Calculated properties

a mean-field microkinetic model on r2SCAN+rVV10//rev-vdW-DF2 (worse than guessing on published processes) predicts that thermal ALD of Ru on Ru(0001) using Ru(CO)5 and O2 (doses: 10 Pa for 2 s then 100 Pa for 10 s, with 5 s purges) (remark: this model missed its lab check; the model has no sink for the precursor's carbon, so any that stays limits growth; self-limited growth) has a net number of Ru atoms deposited per unit area per cycle at 100 °C of 4.3 atoms/nm².